DFT results

gas-phase reaction [ZnH(OtBu)]2 → 2 ZnH(OtBu) / CCSD(T)//PBE0-D3(BJ) (remark: not checked against measurements) / dissociation enthalpy at 298 K: 187.0 kJ/mol
the gas-phase reaction [La(NH2)3]2 → 2 La(NH2)3 / ωB97M-V//PBE0-D3(BJ) (remark: not checked against measurements) / dissociation enthalpy at 298 K: 235.9 kJ/mol / Gibbs energy of reaction at 298 K and 1 bar: 179 kJ/mol / Gibbs energy of reaction at 500 K and 1 bar: 139 kJ/mol / Gibbs energy of reaction at 700 K and 1 bar: 101 kJ/mol
gas-phase reaction [Sb(OMe)3]2 → 2 Sb(OMe)3 / PBE0-D3(BJ) (remark: not checked against measurements) / dissociation enthalpy at 298 K: 58.3 kJ/mol / reaction entropy at 298 K and 1 bar: 214 J/(mol K)
gas-phase reaction [Al(SMe)3]2 → 2 Al(SMe)3 / PBE0-D3(BJ) (remark: not checked against measurements) / dissociation enthalpy at 298 K: 189.6 kJ/mol / reaction entropy at 298 K and 1 bar: 215 J/(mol K)
the gas-phase reaction [LiBr]2 → 2 LiBr / ωB97M(2)//PBE0-D3(BJ) / dissociation enthalpy at 298 K: 199.0 kJ/mol
gas-phase reaction [Cd(NH2)2]2 → 2 Cd(NH2)2 / ωB97M(2)//PBE0-D3(BJ) (remark: not checked against measurements) / dissociation enthalpy at 298 K: 126.1 kJ/mol
gas-phase reaction W2O2Cl8 → 2 WOCl4 / optB88-vdW//PBE0-D3(BJ) (remark: not checked against measurements) / dissociation enthalpy at 298 K: 36.4 kJ/mol
gas-phase reaction [NbBr5]2 → 2 NbBr5 / ωB97M(2)//PBE0-D3(BJ) (remark: not checked against measurements) / dissociation enthalpy at 298 K: 70.4 kJ/mol